chromium(IV) oxide(101) slab [Pnma], terminated by O over O and CrO by r2SCAN => local moment on the chromium atoms nearest the surface 1.92 μB
Al11 Cr4(001) slab [P-1], terminated by Cr over Al by r2SCAN => local moment on the chromium atoms nearest the surface 3.24 μB
LaNi4Rh [Cmmm], (110) surface, ending in half a plane of LaNi over Ni by r2SCAN => local moment on the nickel atoms nearest the surface 0.76 μB, local moment on the rhodium atoms nearest the surface 0.41 μB
SrFe2OS2 [Pmmn], (021) surface, ending in S over FeO, S and Fe by r2SCAN => local moment on the iron atoms nearest the surface 2.85 μB
Cr1 Nb3 S6(10-10) slab [P6_322], terminated by a half-occupied layer of Nb2S4 over CrNb2S4 by r2SCAN => local moment on the chromium atoms nearest the surface 2.94 μB
gamma-cobalt(II) metavanadate(010) slab, terminated by O (out of 3 O) over 2 O (out of 3 O) and V by r2SCAN+U => local moment on the cobalt atoms nearest the surface 2.50 μB
Au1 Cr1 Te4(001) slab [P2/m], terminated by a half-occupied layer of Te over a half-occupied layer of Au, a half-occupied layer of Te and Te by r2SCAN+rVV10 => local moment on the chromium atoms nearest the surface 3.25 μB
C4 Fe1 Ho2(010) slab [Ibam], terminated by Ho over C by r2SCAN (remark: 4f moments left out) => local moment on the iron atoms nearest the surface 0.61 μB